Simulation summary

DFT-HSE06 run on strontium aluminum niobate (Fm-3m), S_O center, 1 in every 24 substituted finished: calculated largest energy gap near the Fermi level = 3.998 eV, calculated gap between the highest occupied and lowest unoccupied levels = 3.998 eV
r2SCAN+SOC run on In7Ag (P-6m2) (remark: doubtful: it includes the strain energy of another functional's geometry) finished: ΔE_mix vs. P63/mmc Ag and P63/mmc In = 41.58 meV per atom
DFT-r2SCAN run on Ni3Rh (I4/mmm), (100) surface, t_film = 3.5 Å finished: net magnetic moment μ = 0.90 μ_B/atom
PBEsol+DMFT run on triiron aluminide (P6_3/mmc) finished: largest long-lived d-shell local moment in the paramagnetic state = 1.551 μB, largest instantaneous d-electron local moment = 2.229 μB, QP mass enhancement = 3.876
DFT-HSE06 run on ZnAgGd2 (P4/mmm), (110) surface, t_film = 5.1 Å finished: net magnetic moment μ = 4.09 μ_B/atom
DFT-r2SCAN run on SnMg4Sr2Ge3 (P-4m2) finished: length of lattice vector a = 4.606 angstrom, lattice parameter c = 11.50 angstrom
BLYP run on In2ZnAg9 (P4/mmm), neutral Vac_In center, vs. pure elements, 24 atoms/cell (remark: doubtful: it includes the strain energy of another functional's geometry) finished: defect formation enthalpy ΔHf = -0.23 eV
DFT-PBEsol run on ZnCoIr (I4mm), Cu_Co center, 1 in every 9 substituted finished: length of lattice vector a = 2.664 angstrom, lattice parameter c = 10.64 angstrom, average distance from the dopant site to its 12 nearest neighbors = 2.600 angstrom, relative change in mean atomic volume = 0.254 %